DFT results

According to ωB97M-V//ωB97X-D3(BJ), the gas-phase dissociative electron attachment e⁻ + Ge(OMe)3 → Ge(OMe)2 + OCH3⁻ (remark: not checked against measurements) has an E_th (thermochemical, 0 K) of -0.08 eV.

At the B2GP-PLYP-D3(BJ)//ωB97X-D3(BJ) level, Te(SH)(g) + e⁻ → Te(g) + SH⁻(g) (remark: not checked against measurements) shows an E_th (thermochemical, 0 K) of 0.05 eV.

At the B2GP-PLYP-D3(BJ)//ωB97X-D3(BJ) level, the fragmentation of gaseous SnCl₂(OH)₂ into SnCl₂(OH) and OH⁻ upon electron capture (remark: not checked against measurements) shows an E_th (thermochemical, 0 K) of 1.88 eV.

At the B2GP-PLYP-D3(BJ)//ωB97X-D3(BJ) level, the gas-phase dissociative electron attachment e⁻ + AlH3(AsH3) → AlH3⁻ + AsH3 (remark: not checked against measurements) shows an E_th (thermochemical, 0 K) of 0.20 eV.

According to PBE0-D3(BJ)//ωB97X-D3(BJ), gas-phase ion-pair production with cation rearrangement (e⁻ + Ta(CF₃)Cl₄ → Ta(CF₃)Cl₃⁺ + Cl⁻ + e⁻) (remark: not checked against measurements) has an E_th (thermochemical, 0 K) of 7.04 eV.

At the B2GP-PLYP-D3(BJ)//ωB97X-D3(BJ) level, the gas-phase ion-pair formation e⁻ + W(vinyl)Cl5 → WCl5⁻ + C2H3⁺ + e⁻ (remark: not checked against measurements) shows an E_th (thermochemical, 0 K) of 6.92 eV.

According to B2GP-PLYP-D3(BJ)//ωB97X-D3(BJ), gas-phase negative ion formation via e⁻ + ZrCl(NH₂)₂ → Zr(NH₂)₂ + Cl⁻ (remark: not checked against measurements; a ground state's spin is unsure) has an E_th (thermochemical, 0 K) of 2.04 eV.

According to B2GP-PLYP-D3(BJ)//ωB97X-D3(BJ), the gas-phase dissociative ionization e⁻ + AlCl(NEt2) → Al(NEt2) + Cl⁺ + 2 e⁻ (remark: not checked against measurements) has an E_th (thermochemical, 0 K) of 16.24 eV.

According to B2GP-PLYP-D3(BJ)//ωB97X-D3(BJ), the gas-phase dissociative electron attachment e⁻ + 4-CF3C6H4NH2 → C7H6F2N (SMILES Nc1ccc([C](F)F)cc1) + F⁻ (parent molecule: 4-(trifluoromethyl)aniline) (remark: not checked against measurements; spin-contaminated) has an E_th (thermochemical, 0 K) of 1.78 eV.

At the ωB97M-V//ωB97X-D3(BJ) level, gas-phase negative ion formation via e⁻ + HfCl₃(NH₃) → HfCl₂(NH₃) + Cl⁻ (remark: not checked against measurements; spin-contaminated) shows an E_th (thermochemical, 0 K) of 1.72 eV.

According to PBE0-D3(BJ)//ωB97X-D3(BJ), gas-phase negative ion formation via e⁻ + AsFCl → AsCl + F⁻ (remark: not checked against measurements) has an E_th (thermochemical, 0 K) of 1.06 eV.

At the PBE0-D3(BJ)//ωB97X-D3(BJ) level, the gas-phase dissociative ionization e⁻ + PF5 → PF4⁺ + F + 2 e⁻ (remark: not checked against measurements) shows an E_th (thermochemical, 0 K) of 13.06 eV.

At the B2GP-PLYP-D3(BJ)//ωB97X-D3(BJ) level, the AlO + I⁺ + 2e⁻ channel in the electron ionization of gas-phase AlOI (remark: not checked against measurements) shows an E_th (thermochemical, 0 K) of 13.44 eV.

At the B2GP-PLYP-D3(BJ)//ωB97X-D3(BJ) level, dissociative electron ionisation of an isolated Te(SiH₃)Cl molecule into TeCl⁺, neutral SiH₃ and 2 outgoing electrons (remark: not checked against measurements) shows an E_th (thermochemical, 0 K) of 11.33 eV.

According to r2SCAN-D4//ωB97X-D3(BJ), the gas-phase dissociative ionization e⁻ + TaClBr2 → TaBr2 + Cl⁺ + 2 e⁻ (remark: not checked against measurements; a ground state's spin is unsure) has an E_th (thermochemical, 0 K) of 17.85 eV.

According to CCSD(T)//ωB97X-D3(BJ), the reaction ReI₄(g) + e⁻ → ReI₃⁻(g) + I(g) (remark: not checked against measurements; a large triples correction) has an E_th (thermochemical, 0 K) of -0.88 eV.

According to B2GP-PLYP-D3(BJ)//ωB97X-D3(BJ), AlCl⁻ formation through loss of neutral OH in DEA to gaseous AlCl(OH) (remark: not checked against measurements) has an E_th (thermochemical, 0 K) of 3.33 eV.

According to PBE0-D3(BJ)//ωB97X-D3(BJ), the gas-phase dissociative electron attachment e⁻ + BEt2 → BEt + C2H5⁻ (remark: not checked against measurements) has an E_th (thermochemical, 0 K) of 3.70 eV.

According to PBE0-D3(BJ)//ωB97X-D3(BJ), the gas-phase dissociative ionization e⁻ + Mo(Me-amd)2 → Mo(Me-amd) + Me-amd⁺ (rearranged) + 2 e⁻ (Me-amd: N,N'-dimethylacetamidinato) (remark: not checked against measurements) has an E_th (thermochemical, 0 K) of 12.93 eV.

At the r2SCAN-D4//ωB97X-D3(BJ) level, gas-phase negative ion formation via e⁻ + AsHF → AsF + H⁻ (remark: not checked against measurements) shows an E_th (thermochemical, 0 K) of 2.10 eV.

At the r2SCAN-D4//ωB97X-D3(BJ) level, the gas-phase dissociative electron attachment e⁻ + TiCpMe2 → TiMe2⁻ + Cp (remark: not checked against measurements) shows an E_th (thermochemical, 0 K) of 3.54 eV.

At the CCSD(T)//ωB97X-D3(BJ) level, dissociative ionization of gaseous Pt(CO) by electron impact yielding Pt⁺ + CO + 2 e⁻ (remark: not checked against measurements; a large triples correction; includes a large, rough spin-orbit shift) shows an E_th (thermochemical, 0 K) of 11.73 eV.

According to r2SCAN-D4//ωB97X-D3(BJ), the gas-phase ion-pair formation e⁻ + HfCl2 → HfCl⁺ + Cl⁻ + e⁻ (remark: not checked against measurements) has an E_th (thermochemical, 0 K) of 8.66 eV.

At the PBE0-D3(BJ)//ωB97X-D3(BJ) level, dissociative electron ionisation of an isolated SnCl(NH₂) molecule into SnCl⁺, neutral NH₂ and 2 outgoing electrons (remark: not checked against measurements) shows an E_th (thermochemical, 0 K) of 10.36 eV.